Calculated properties

copper germanium telluride (Imm2), cadmium substitutional on copper, 25% Cd doping by r²SCAN-L => DOS near EF (about ±0.4 eV) 0.209 states/eV per atom
AuIn (P63/mmc) by DFT-HSE06 => DOS near EF (about ±0.4 eV) 0.351 states/eV per atom
Nb1 Rh1 (Pmma), gold substitutional on rhodium (site 1 of 2), site fraction 1/12 by DFT-HSE06 => DOS near EF (about ±0.4 eV) 0.673 states/eV per atom
Ag1 Cl2 F4 Te1 (I4/mmm) by r²SCAN-L => DOS near EF (about ±0.4 eV) 0.166 states/eV per atom
tantalum disilicide (P3₂12), nickel substitutional on tantalum, site fraction 1/9 by r²SCAN+rVV10 => DOS near EF (about ±0.4 eV) 0.297 states/eV per atom
Al4 Cu1 Ru3 (P4/mmm) by r²SCAN+rVV10 => DOS near EF (about ±0.4 eV) 0.386 states/eV per atom
Ag1 In1 Sc4 Zn2 (R-3m), magnesium substitutional on zinc, site fraction 1/8 by DFT-PBEsol => DOS near EF (about ±0.4 eV) 0.890 states/eV per atom
Au1 Ba1 Ga1 Zn2 (I4mm), hafnium substitutional on barium, site fraction 1/5 by DFT-r2SCAN => DOS near EF (about ±0.4 eV) 0.426 states/eV per atom
Co6 Fe1 Ge1 (P-6m2) by DFT (LDA) => DOS near EF (about ±0.4 eV) 1.422 states/eV per atom, spin polarization around the Fermi energy -30.39 %, largest local spin magnetic moment μ_spin 2.268 μ_B
Mo3 Rh2 Ti6 W1 (I4mm) by SG4 => DOS near EF (about ±0.4 eV) 0.982 states/eV per atom, mixing enthalpy with respect to P4/mmm Ti₃Mo₂Rh and P4/mmm Ti₃W₂Rh 0.877 meV atom⁻¹
Ag1 Bi1 Pd6 (P4/mmm), neutral nitrogen interstitial, 32-atom supercell by HISS (remark: doubtful: the average over energy may be far from the value at the Fermi level itself, and can even change the other way) => DOS near EF (about ±0.4 eV) 0.282 states/eV per atom
Ba2 In1 O6 W1 (Fm-3m) by DFT-PBEsol => DOS near EF (about ±0.4 eV) 0.572 states/eV per atom
L12 Ni₃Fe, molybdenum substitutional on nickel, site fraction 1/24 by DFT-r2SCAN (remark: doubtful) => DOS near EF (about ±0.4 eV) 0.661 states/eV per atom, spin polarization around the Fermi energy -53.69 %, net μ_spin per cell 38.65 μ_B, largest local spin magnetic moment μ_spin 3.126 μ_B
Fe2 P2 Ta1 V1 (Pmn2₁) by DFT-r2SCAN => DOS near EF (about ±0.4 eV) 0.522 states/eV per atom, mixing enthalpy with respect to Pnma VFeP and Pnma TaFeP 6.727 meV atom⁻¹
B1 Pt3 (P6₃22), oxygen substitutional on boron, site fraction 1/6 by DFT-r2SCAN => DOS near EF (about ±0.4 eV) 0.549 states/eV per atom
F6 Nb1 Rb2 (P-3m1) by r²SCAN-L => DOS near EF (about ±0.4 eV) 0.855 states/eV per atom
VCo3 (Pm-3m), Pt substituting for V, 1 in 8 by DFT (LDA) => DOS near EF (about ±0.4 eV) 1.242 states/eV per atom
Ag1 Cu21 Ir2 (P2/m) by HISS => DOS near EF (about ±0.4 eV) 0.286 states/eV per atom
Mo5 Ta3 (Cmmm) by r²SCAN+SOC => DOS near EF (about ±0.4 eV) 0.541 states/eV per atom
Si7 Sn3 (Imm2), neutral tin vacancy (site 1 of 3), 30-atom supercell by DFT-HSE06 => DOS near EF (about ±0.4 eV) 0.060 states/eV per atom
Ge6 Ir4 Y1 (I-42m), neutral hydrogen interstitial, 33-atom supercell by DFT-r2SCAN => DOS near EF (about ±0.4 eV) 0.270 states/eV per atom
Ca6 F1 O5 (C2/m) by DFT-r2SCAN => DOS near EF (about ±0.4 eV) 0.182 states/eV per atom
YIrGa (Pnma) by DFT-r2SCAN => DOS near EF (about ±0.4 eV) 0.567 states/eV per atom
Mg2Cu3Zn (P63/mmc), neutral Mg-on-Zn antisite, 36-atom cell by DFT (LDA) => DOS near EF (about ±0.4 eV) 0.328 states/eV per atom
O1 Pb2 Zr6 (P4/mnc), neutral native oxygen interstitial, 36-atom supercell by DFT-r2SCAN => DOS near EF (about ±0.4 eV) 0.657 states/eV per atom
In1 N2 Ti3 (P6₃/mmc), neutral antisite indium on the titanium sublattice (6-fold site), 48-atom supercell by vdW-DF2 => DOS near EF (about ±0.4 eV) 0.572 states/eV per atom
Mg5Sb (Cmmm), Mn substituting for Mg (site 2 of 3), 1 in 30 by r²SCAN+rVV10 => DOS near EF (about ±0.4 eV) 0.376 states/eV per atom, spin polarization around the Fermi energy -1.52 %, net μ_spin per cell 3.982 μ_B, largest local spin magnetic moment μ_spin 4.281 μ_B
CrB-type manganese monoboride, beryllium substitutional on manganese, site fraction 1/12 by r²SCAN+rVV10 => DOS near EF (about ±0.4 eV) 0.358 states/eV per atom, spin polarization around the Fermi energy 0.74 %, net μ_spin per cell 22.35 μ_B, largest local spin magnetic moment μ_spin 2.272 μ_B
Ca3 Ga3 Ni2 (P2₁/m) by DFT-PBEsol => DOS near EF (about ±0.4 eV) 0.625 states/eV per atom
Pt2 Se10 Ta2 Ti1 (Cm) by v2-sregTM => DOS near EF (about ±0.4 eV) 0.337 states/eV per atom
Hf4 Se8 Sn1 Te2 (P3m1), bromine substitutional on tellurium (site 1 of 2), site fraction 1/6 by rVV10 => DOS near EF (about ±0.4 eV) 0.208 states/eV per atom
Al5 Ru1 (I4/mcm), silicon substitutional on aluminum (2-fold site), 10% Si doping by DFT-HSE06 => DOS near EF (about ±0.4 eV) 0.307 states/eV per atom